First-principles data

RPBE//r2SCAN+rVV10 run on bare monoclinic HfO2(-111), reaction SiH2(NEt2)2 → SiH2(NEt2)* + NEt2* (dissociative adsorption), 1.31 nm² cell (remark: not checked against measurements) finished: adsorption energy prior to reaction, negative for binding = 1.11 eV, E(product) − E(separated reactants) = 0.89 eV, E_rxn at the most stable site found (product vs. separated reactants) = 0.17 eV
HSE06-D3(BJ)//r2SCAN+rVV10 with a ωB97M-V cluster correction run on low-cristobalite SiO2(101) surface with 4.9 Cl per 100 Å², etch step (*O)2SiCl2 + HCl(g) → (*O)SiCl3 + *OH (HCl breaking the Si-O back bond; once the site has reacted with 1 HCl), simulation cell of 1.63 nm² (remark: not checked against measurements) finished: pre-reaction adsorption energy (negative = favorable) = -0.14 eV, energy change on forming the product from the separated reactants = 0.97 eV
HSE06-D3(BJ)//r2SCAN+rVV10 run on Si(100)-(2×1) surface with every surface dimer terminated by one Cl per atom, etch step (*Si)2(*SiCl)SiCl + Cl(g) → (*Si)(*SiCl)SiCl2 + *Si• (Cl• breaking the Si-Si back bond; biaxially strained by +2%), surface area of 1.23 nm² per cell (remark: not checked against measurements; without the halogen atom's spin-orbit coupling) finished: pre-reaction adsorption energy, negative for a bound state = -0.23 eV, energy of the product relative to the separated reactants = -1.51 eV
rev-vdW-DF2//r2SCAN+rVV10 run on β-Si3N4(0001) slab whose surface carries 6.0 F atoms and 6.0 NH species per nm², ligand transfer F* + Hacac → acac* + HF, which hands acac to a top Si atom (originally bonded to 3 N and 1 F), surface area of 1.50 nm² per cell (remark: not checked against measurements) finished: pre-reaction adsorption energy, negative for a bound state = -0.46 eV, E_rxn, isolated reactants to isolated products = 0.61 eV, reaction energy with products still adsorbed, relative to the separated reactants = 0.39 eV, desorption energy (E_des) of the gas-phase product = 0.22 eV
HSE06-D3(BJ)//r2SCAN+rVV10 with a ωB97M-V cluster correction run on H-covered Ge(111) with one adatom bound to each topmost Ge, etch step (*Ge)GeHF2 + H2O(g) → *GeH + GeHF2(OH)(g) (H2O breaking the last Ge-Ge back bond), simulation cell of 1.25 nm² (remark: not checked against measurements) finished: pre-reaction adsorption energy (negative = favorable) = -0.30 eV, E(separated products) − E(separated reactants) = 0.32 eV, relative energy of the adsorbed product state (separated reactants = 0) = 0.06 eV, desorption energy of the gas-phase product = 0.26 eV
RPBE//r2SCAN+rVV10 run on clean (100) surface of TiN, reaction W(CO)6 → W(CO)5* + CO* (dissociative adsorption), A = 1.16 nm² per surface cell (remark: not checked against measurements; its electronic state is in doubt) finished: adsorption energy prior to reaction, negative for binding = 0.78 eV, E(product) − E(separated reactants) = 0.27 eV
HSE06-D3(BJ)//r2SCAN+rVV10 run on (100) facet of LiF, ligand transfer F* + AlH(CH3)2 → H* + AlF(CH3)2, which hands H to a top Li atom (originally bonded to 5 F), surface area of 1.18 nm² per cell (remark: not checked against measurements) finished: pre-reaction adsorption energy, negative for a bound state = -1.52 eV
HSE06-D3(BJ)//r2SCAN+rVV10 run on fluorinated anatase TiO2(001), with 4.7 terminal F per nm², etch step HF(g) → F (on 1 Ti) + H (on 1 O), with the surface's Ti-F formed (HF splitting its H-F bond, starting over Ti and O), 1.28 nm² cell (remark: not checked against measurements) finished: pre-reaction adsorption energy, negative for a bound state = -0.27 eV, energy of the product relative to the separated reactants = -0.70 eV
RPBE//r2SCAN+rVV10 run on 4H-SiC(0001), with one H on each top Si atom, reaction Si-H* + SiH3(NiPr2) → Si-SiH3* + HNiPr2 (ligand exchange on a hydrogen-ended surface), in-plane supercell area of 0.98 nm² (remark: not checked against measurements; on the hexagonally stacked one of this polytype's two terraces) finished: adsorption energy prior to reaction (negative values indicate binding) = 0.25 eV, E(separated products) − E(separated reactants) = 0.37 eV, relative energy of the adsorbed product state before desorption (separated reactants = 0) = 0.69 eV, desorption energy E_des of the gaseous product = -0.32 eV
ωB97M-V//r2SCAN+rVV10 run on hydroxyl-covered α-Al2O3(0001) surface bearing 15.3 bridging OH groups nm⁻², reaction O-H* + CoCp(CO)2 → O-Co(CO)2* + CpH (first ligand exchange), A = 1.37 nm² per surface cell (remark: not checked against measurements) finished: adsorption energy prior to reaction, negative for binding = -0.84 eV, energy change from separated reactants to products still adsorbed on the surface = 1.81 eV
RPBE//r2SCAN+rVV10 run on adsorbate-free ZrN(100), etch step CHF3(g) → CHF2 (on 2 Zr) + F (on 1 Zr) (CHF3 breaking its C-F bond), surface area of 1.36 nm² per cell (remark: not checked against measurements; its electronic state is in doubt) finished: pre-reaction adsorption energy, negative for a bound state = 0.17 eV, energy of the product relative to the separated reactants = -2.37 eV
r2SCAN+rVV10 run on otherwise clean InN(11-20), reaction NH3(g) + H* → NH2* + H2(g) (exchange with a surface group; the molecule's H atom bonds to the surface group's H atom, and the rest of the molecule stays on the surface) at a surface In atom, 1.40 nm² cell (remark: not checked against measurements) finished: adsorption energy prior to reaction, negative for binding = -1.67 eV, energy of reaction between isolated reactants and isolated products = 0.12 eV, energy change from separated reactants to products still adsorbed on the surface = -0.05 eV, E_des of the gaseous product = 0.17 eV